Simulation summary

[r2SCAN+rVV10] CaSnTe2 (C2/c): energy above the lowest-energy combination of other phases = 32 meV per atom
[r2SCAN+rVV10] monoclinic Sc₁₀O₆Se₉ (C2/m): energy above the lowest-energy combination of other phases = 43 meV per atom
[DFT (r2SCAN)] tetragonal CoBe₄ (I4/m): energy above the lowest-energy combination of other phases = 27 meV per atom, N(E_F) = 0.23 per eV per atom
[r2SCAN+D4] W2Mo2P3Te2 (R3m): energy above the lowest-energy combination of other phases = 60 meV per atom, N(E_F) = 0.28 per eV per atom
[DFT (r2SCAN)] trigonal Ge₂N₃H (P3̄): energy above the lowest-energy combination of other phases = 36 meV per atom
[DFT (r2SCAN)] MgMnPd (P4/nmm): energy above the lowest-energy combination of other phases = 30 meV per atom
[r2SCAN+rVV10] Sn3SbAs2 (P-3m1): energy above the lowest-energy combination of other phases = 23 meV per atom, N(E_F) = 0.32 per eV per atom
[r2SCAN+rVV10] tetragonal K₃Tc₄O₁₂ (P4/mmm): energy above the lowest-energy combination of other phases = 60 meV per atom, cohesion energy = 5.12 eV per atom, N(E_F) = 0.40 per eV per atom
[DFT (r2SCAN)] cubic BaPbTiNbO₆ (F4̄3m) (remark: with spin-orbit coupling): energy above the lowest-energy combination of other phases = 92 meV per atom
[DFT (r2SCAN)] rhombohedral LiSr₄CeCd₄As₇ (R3m): energy above the lowest-energy combination of other phases = 27 meV per atom, cohesion energy = 3.21 eV per atom
[r2SCAN+U] monoclinic tungsten trioxide (P2₁/c): energy above the lowest-energy combination of other phases = -55 meV per atom
[r2SCAN+rVV10] trigonal W₂AsTe₄ (P3̄m1) (remark: with spin-orbit coupling): energy above the lowest-energy combination of other phases = 38 meV per atom